Calculations on the (110) surface of zinc-blende BePo (space group F-43m) (6.2 Å film) with PET-MAD-S 1.6 (machine-learned potential) yield a specific surface energy of 0.43 J/m².
With PBEsol, we obtain for the (11$\bar{2}$0) facet of PtNiF$_{2}$ (space group R$\bar{3}$m) (8.4 Å thin film) a specific surface energy of 0.69 J/m².
Calculations on the (0001) surface of Pt3Pd (space group P63/mmc) (7.0 Å film) with MACE-MPA-0 (machine-learned potential) yield a specific surface energy of 1.36 J/m².
With HSE12s, we obtain for the (110) facet of Sr$_{5}$MgIn$_{4}$ (space group P4/mmm) (5.7 Å thin film) (remark: doubtful: it includes the strain energy of another functional's geometry) a specific surface energy of 0.53 J/m².
With r2SCAN, we obtain for the (010) facet of La$_{3}$Pt$_{4}$Ge$_{2}$ (space group C2/m) (6.5 Å thin film) (remark: doubtful: it includes the strain energy of another functional's geometry) a specific surface energy of 1.29 J/m².
With PBEsol, we obtain for the (100) facet of SrMgSn (space group Pnma) (16.2 Å thin film) a specific surface energy of 1.01 J/m².
Calculations on the (010) facet of TiCoNi$_{4}$Al$_{4}$ (space group Cm) (8.1 Å thin film) with SevenNet-l3i5 (machine-learned potential) yield a specific surface energy of 1.62 J/m².
Calculations on the (10-11) surface of Co3Ge2 (space group R-3m) (12.5 Å film) with r2SCAN (remark: doubtful) yield a specific surface energy of 1.39 J/m².
With HSEsol, we obtain for the (110) facet of ZrTiPdIn (space group P4mm) (12.8 Å thin film) (remark: doubtful: it includes the strain energy of another functional's geometry) a specific surface energy of 1.52 J/m².
Calculations on the (11$\bar{2}$0) facet of Hf$_{2}$ZrNbN$_{4}$ (space group R$\bar{3}$m) (4.7 Å thin film) with HSE06 (remark: doubtful: it includes the strain energy of another functional's geometry) yield a specific surface energy of 2.83 J/m².
With r2SCAN, we obtain for the (110) facet of VWGe$_{4}$ (space group P4/mmm) (6.9 Å thin film) a specific surface energy of 1.67 J/m².
Calculations on the (100) facet of SrAu$_{5}$Zn (space group I$\bar{4}$m2) (7.1 Å thin film) with r2SCAN yield a specific surface energy of 0.87 J/m².
Calculations on the (100) facet of copper germanide (space group I4/mmm) (14.7 Å thin film) with mBEEF (remark: doubtful: it includes the strain energy of another functional's geometry) yield a specific surface energy of 1.18 J/m².
Calculations on the (10$\bar{1}$0) facet of Au$_{5}$Al (space group P$\bar{6}$2m) (4.3 Å thin film) with HSE12s (remark: doubtful: it includes the strain energy of another functional's geometry) yield a specific surface energy of 0.95 J/m².
Calculations on the (110) surface of Li2CdGe (space group Fm-3m) (4.5 Å film) with r2SCAN yield a specific surface energy of 0.50 J/m².
Calculations on the (100) surface of Ti2RuCoSi2 (space group Pmn21) (7.6 Å film) with r2SCAN+rVV10 yield a specific surface energy of 2.90 J/m².
With r2SCAN, we obtain for the (100) facet of Mg$_{2}$LaPd$_{2}$ (space group I4/mmm) (6.2 Å thin film) a specific surface energy of 1.04 J/m².
With HISS, we obtain for the (110) surface of Nb3Au (space group P4/mmm) (9.5 Å film) (remark: doubtful: it includes the strain energy of another functional's geometry) a specific surface energy of 2.16 J/m².
With HSE06, we obtain for the (100) facet of Zr$_{2}$PdZn$_{2}$ (space group P4/mbm) (10.0 Å thin film) (remark: doubtful: it includes the strain energy of another functional's geometry) a specific surface energy of 1.62 J/m².
Calculations on the (10$\bar{1}$0) facet of La$_{6}$InSn$_{2}$ (space group P$\bar{6}$2m) (7.5 Å thin film) with LDA (remark: doubtful: it includes the strain energy of another functional's geometry) yield a specific surface energy of 1.01 J/m².
With SevenNet-0 (machine-learned potential), we obtain for the (100) facet of Sr$_{2}$CuFeO$_{3}$S (space group P4/nmm) (3.8 Å thin film) a specific surface energy of 0.64 J/m².
Calculations on the (100) facet of Sr$_{2}$MgSb$_{2}$ (space group Cmc2$_{1}$) (7.1 Å thin film) with SevenNet-0 (machine-learned potential) yield a specific surface energy of 0.56 J/m².
Calculations on the (100) facet of TaRuCo$_{2}$ (space group I4/mmm) (7.4 Å thin film) with LDA (remark: doubtful: it includes the strain energy of another functional's geometry) yield a specific surface energy of 3.58 J/m².
Calculations on the (100) surface of YMn₂GeSi (space group I4mm, #107) (7.7 Å film) with LDA (remark: doubtful: it includes the strain energy of another functional's geometry) yield a specific surface energy of 2.29 J/m².